formula  space group  case  functional  remark  result
gaseous MgHCl  -  name: chlorohydridomagnesium  PBE0-D3(BJ)//ωB97X-D3(BJ)  not checked against measurements  VIE 10.69 eV; adiabatic ionization energy (AIE) 10.28 eV; adiabatic electron affinity 0.64 eV; anion vertical electron detachment energy (VEDE) 1.27 eV
polar o-HfO<sub>2</sub> co-doped with cation-site V (3.12%) and anion-site N (1.56%)  -  zero pressure, single Hf<sub>31</sub>VO<sub>63</sub>N SQS realization, uniform (no nucleation or domain walls) switching through the tetragonal phase  r2SCAN meta-GGA  the same calculation in r2SCAN+rVV10 missed its lab check; the tetragonal structure is distorted; real films switch at far lower fields  forward intrinsic coercive field (maximum-slope estimate from the switching path) 19.1 MV/cm; homogeneous-switching coercive field from the path's steepest slope, backward 19.7 MV/cm
polar orthorhombic (Pca21) HfO2 with Sc on 6.25% of the cation sites and compensating vacancies on 1.56% of the O sites  -  (111) film at -2% biaxial strain, one quasi-random Hf30Sc2O63 cell  r²SCAN+rVV10  -  V/N<sub>cation</sub> 32.38 Å³; mean displacement of the anions along the polar axis from the cubic fluorite positions 0.284 angstrom; mean biaxial stress (tension positive) -8.5 GPa
SiGe (F-43m) with In on 3.7% of the Ge sites (8.7×10²⁰ cm⁻³)  -  ordered alloy, periodic array of neutral dopants, at the undoped r2SCAN lattice, no spin-orbit coupling  TASK on r²SCAN geometries  not checked against measurements  distance of E<sub>F</sub> below the VB edge (undoped host, equal number of holes, jellium countercharge) 0.364 eV
BaPtP (barium platinum phosphide)  #198  r2SCAN-optimized geometry  r²SCAN + SOC  -  average Fermi velocity 2.83 ×10⁵ m/s
acetylacetone (enol) adsorbed on amorphous SiO2 with 2.1 OSiMe3 and 2.1 OH per nm²  -  coverage 0.69 per nm², reacted: C6H11O2 (with CH3 from the surface, on Si)  r²SCAN+rVV10  not checked against measurements; one small patch, and a learned potential made the glass; the surface is metastable, as it has a lower form; other products may be lower  reactive adsorption energy from the gas (negative if exothermic) -1.07 eV
gaseous YBr3  -  name: yttrium tribromide  B2GP-PLYP-D3(BJ)//ωB97X-D3(BJ)  not checked against measurements  VIE 10.47 eV; adiabatic ionization energy (AIE) 9.87 eV; E(neutral) − E(anion) with both at the neutral equilibrium geometry 1.52 eV; adiabatic electron affinity 1.65 eV; anion vertical electron detachment energy (VEDE) 1.75 eV
cubic AlSb  -  Ni at an interstitial site  DD-RSH-CAM  a lower state may be missing; spin-orbit coupling matters here, and is left out; less sure for a partly filled d or f shell; a charge may not be stable; this method missed its lab check  (1+/0) level relative to the valence band maximum 1.44 eV; (1+/0) level's depth below the conduction band minimum 0.35 eV; (0/1-) level relative to the valence band maximum 1.64 eV; (0/1-) level's depth below the conduction band minimum 0.15 eV
clean W(110)  -  reaction Ru(EtCp)2 → C14H17Ru* + H* (by C-H scission; Ru(EtCp)2 = bis(ethylcyclopentadienyl)ruthenium) at a full inhibitor layer of ethanol (bound by EtOH → C2H5O* + ½ H2; 6.7 per nm²), 1.48 nm² surface unit cell  r²SCAN+rVV10  not checked against measurements; an unconfirmed saddle  apparent barrier (transition state vs. separated reactants) 1.59 eV; energy barrier with respect to the adsorbed state 2.24 eV; change in transition-state energy on inhibition, inhibited minus uninhibited, most favourable site on each surface 5.61 eV
wurtzite GaN with La on 33.3% of the cation sites  -  (0001) film at +1% biaxial strain, one quasi-random Ga32La16N48 cell, lowest unconstrained path found for polarization reversal in 48 formula units  r²SCAN+rVV10  not checked against measurements; the path passes a structure below both polar states  energy barrier for polarization reversal 25.5 meV per formula unit
clean GaAs(001)-c(4×4)β  -  reaction SiH4(g) → SiH3* + H* (dissociative adsorption) at the two atoms of one dimer (bare As and bare As), the dimer is the middle one of its block, 1.28 nm² cell  transition-state theory on r²SCAN+rVV10  this method missed its lab check on barriers  log rate (base 10, s⁻¹ per free site) with the gas at 1 Torr as the initial state, at 400 °C -7.4; log rate (base 10, s⁻¹ per free site) with the gas at 1 Torr as the initial state, at 550 °C -5.4; log rate (base 10, s⁻¹ per free site) with the gas at 1 Torr as the initial state, at 700 °C -4.0; log10 of the rate constant in s⁻¹ from the adsorbed state at 400 °C -0.1
hexagonal La2O3  P-3m1  vacancy of O, charge -2, spin 1, on the O site with 4 La at a mean 2.39 Å, about C3v symmetry  HSE06 hybrid DFT  -  net spin magnetization summed over all La sites 1.20 electrons; net spin magnetization summed over all O sites 0.81 electrons